| Formula | Symmetry | Case | Method | Cleavage energy [J/m2] |
|---|---|---|---|---|
| trigonal MoSeTe | P-3m1 | isolated sheet, 1 layer | PBE+D2 | 0.46 |